rhombohedral Na4Sc3RuO8 (R-3m) was studied in r²SCAN, where its shortest Sc–O bond length equals 2.11 Å, its shortest Ru–O bond length equals 2.12 Å and its shortest Na–O bond length equals 2.39 Å.

Within r2SCAN+rVV10, rhombohedral In3Se4 (R-3m) is found to have a number of electrons in occupied 5s states per In atom of 1.1, an E_F-referenced center of mass of the occupied In 5s partial DOS of -5.97 eV, a number of electrons in occupied 5p states per In atom of 1.5, a number of electrons in occupied 4p states per Se atom of 4.5 and an E_F-referenced center of mass of the occupied Se 4p partial DOS of -3.48 eV.

Within HSE, orthorhombic CsPSeS2 (Immm) is found to have a calculated VBM–CBM gap of 2.48 eV.

Within r²SCAN, SrPt6P2 (Pa-3) is found to have a bare intraband plasma frequency ħω_p of 1.94 eV, a lowest plasmon excitation energy of 23.30 eV, a plasmonic figure of merit −ε′/ε″ at 633 nm of 0.07, a solar absorptance at zero transmittance of 45 %, a fraction of daylight transmitted by a 10-nm-thick film of 27 % and an average interband ε₂ between 800 and 2500 nm of 39.

Within r²SCAN, monoclinic AgAsS2 (C2/c) is found to have an E(VB) − E(VB−1) of 0.12 eV.

Within r2SCAN+U+rVV10 shifted to the HSE06 gap, trigonal RbNiAsBr6 (P312) is found to have an ordinary-ray index of refraction at a wavelength of 589 nm of 2.20 and a refractive index at 589 nm for light polarized along c of 2.10.

Within r2SCAN+U, monoclinic GaV2O5 (C2/c) is found to have a calculated hydrostatic deformation potential of the lowest direct gap (dE/d ln V) of -2.19 eV, a logarithmic derivative of the magnetic moment with respect to volume of 0.26 and a bulk modulus −V(∂P/∂V) of 150 GPa.

Ni9ZnAs2 (I4/mmm) was studied in r²SCAN, where its shortest Ni–As bond length equals 2.46 Å, its shortest Ni–Ni bond length equals 2.47 Å and its shortest Ni–Zn bond length equals 2.49 Å.